First-principles data

amorphous SiO2 with 4.1 OH/nm², reaction Ru(tmm)(CO)3 → Ru(tmm)(CO)2* + CO (Ru(tmm)(CO)3 = tricarbonyl(trimethylenemethane)ruthenium) at a full inhibitor layer of (tert-butyl)(dimethylamino)dimethylsilane (bound by SiMe2(tBu)(NMe2) + H* → SiC6H15* + C2H7N; 2.1 per nm²), in-plane cell area 1.45 nm², pressure of the gas 10 Pa | transition-state theory on ωB97M-V//r2SCAN+rVV10 (remark: not checked against measurements; from a constrained structure, not a true saddle; one patch of a glass that a learned potential made; the slab has a lower form; with estimated vibrations) | Arrhenius activation energy at 250 °C, relative to the adsorbed state: 1.86 eV | common logarithm of the forward reaction rate coefficient (per second, from the adsorbed state) at 250 °C: -6.0 | log10 kr (reverse reaction, kr in s⁻¹) at 250 °C: 12.5 | decadic logarithm of the reaction probability per incident molecule at 250 °C: -17.6
clean Ru(0001) surface, reaction [C5H5N]* + Ru(dmbd)(CO)3 → [C5H5N]Ru(dmbd)(CO)2* + CO (Ru(dmbd)(CO)3 = tricarbonyl(2,3-dimethylbutadiene)ruthenium) at a full inhibitor layer of pyridine (bound by pyridine → pyridine*; 2.5 per nm²), in-plane cell area 1.57 nm², pressure of the gas 10 Pa | transition-state theory on r2SCAN+rVV10 (remark: not checked against measurements; from a constrained structure, not a true saddle; with estimated vibrations) | Arrhenius activation energy at 250 °C, relative to the adsorbed state: 1.57 eV | log10 of the forward prefactor in s⁻¹ at 250 °C, with the adsorbed state as the initial state: 11.7 | common logarithm of the forward reaction rate coefficient (per second, from the adsorbed state) at 250 °C: -3.4 | log10 kr (reverse reaction, kr in s⁻¹) at 250 °C: 10.0 | decadic logarithm of the reaction probability per incident molecule at 250 °C: -15.5
a-Si3N4 with 4.3 NH2/nm² and 4.3 NH/nm², reaction Ru(chd)(CO)3 → Ru(chd)(CO)2* + CO (Ru(chd)(CO)3 = tricarbonyl(1,3-cyclohexadiene)ruthenium) at a full inhibitor layer of acetic acid (bound by AcOH + NH2* → C2H3O2* + NH3; 4.3 per nm²), less one molecule per cell,, in-plane cell area 1.16 nm², pressure of the gas 10 Pa | transition-state theory on HSE06-D3(BJ)//r2SCAN+rVV10 (remark: not checked against measurements; an unconfirmed saddle; its edge-sharing tetrahedra may be unusually reactive; one patch of a glass that a learned potential made; the slab has a lower form; with estimated vibrations) | Arrhenius activation energy at 250 °C, relative to the adsorbed state: 1.67 eV | common logarithm of the forward reaction rate coefficient (per second, from the adsorbed state) at 250 °C: -2.3 | log10 kr (reverse reaction, kr in s⁻¹) at 250 °C: 7.6 | decadic logarithm of the reaction probability per incident molecule at 250 °C: -14.2